When Ni1 Pt2 Y2 (Immm) is calculated with r2SCAN, the net spin moment is 0.08 μB per atom. We ran r2SCAN on Co1 Fe1 Ge1 Ti1 (F-43m) and found that its formation energy is -0.38 eV per atom. When Hf2FeCoIr2In2 (P-4m2) is calculated with r2SCAN, the magnitude of the In quadrupole coupling constant is 20.1 MHz and the position of the highest-frequency peak in the indium NQR spectrum is 3.21 MHz. We ran r2SCAN on Cu1 K1 Pd1 Se5 (P21/m) and found that its formation energy is -0.50 eV per atom.